compound; symmetry; theory; n⊥c (λ = 589 nm); refractive index along the c axis at 589 nm
Sr13Y6F43; R3; r2SCAN shifted to the HSE06 gap; 1.88; 1.65
CsAgV2Cl8; P-3; r2SCAN+U+rVV10 shifted to the HSE06 gap; 1.89; 1.85